Calculated properties

| crystal | space group | case | functional | remark | result |
|---|---|---|---|---|---|
| HgZn3STe3 | P3m1, No. 156 | +1.6% equibiaxial strain in (10-10) | DFT (r2SCAN) | without LO-TO splitting | highest phonon wavenumber at q = 0 (without LO–TO splitting) 296 cm⁻¹ |
| AgPdO2 | Pmmm, No. 47 | - | DFT (r2SCAN) | - | electron-phonon coupling constant λ 0.403; mean free path le of conduction electrons at 300 K 5.039 nm |